Crystal & Symmetry & Functional & Volume [Å³ per atom] \\
\hline
MoW$_2$Si$_4$Ge$_2$ & #5 & PW91 & 14.3 \\